DFT results

Q: What does DFT-PBEsol give for tetragonal Cu4Li6P5 (#82) (wavelength: 633, thickness: 10)?
A: The color coordinate a* is 10, the CIE 1976 colour parameter b* is 77, the C*ab is 78, the solar absorptance of a flat surface is 34 %, the visible light transmittance of a film 10 nm thick is 84 % and the energy width of the hyperbolic regime is 0.00 eV.

Task: estimate the DFT-r2SCAN result for orthorhombic As2O (#59).
Answer: E_form -0.42 eV per atom

Q: What does DFT-r2SCAN give for tetragonal CsNb3O10Pb2 (#123)?
A: The net magnetization is 0.00 μB per atom.

Q: What does Boltzmann equation in PET-MAD (on a structure that the potential relaxed and DFT didn't) give for tetragonal As4CaZn (#88) (temperature: 300)?
A: The phonon mean free path at which the normalized cumulative κL reaches 0.5 (BTE with an MLFF, T = 300 K) is 3.6 nm.

Q: What does DFT-r2SCAN give for CaPb3S4 (R-3m)?
A: The E_form is -1.10 eV per atom.

Q: What does DFT-r2SCAN give for trigonal HfMgN4Nb2 (#164)?
A: The calculated band gap Eg is 0.00 eV.

Q: What does DFT-r2SCAN give for tetragonal AgBa2H6Li (#123)?
A: The volume is 13.4 Å3/atom.

Task: estimate the r²SCAN+rVV10 result for trigonal Ge2MgTe4Zn (#156).
Answer: E_form -0.34 eV per atom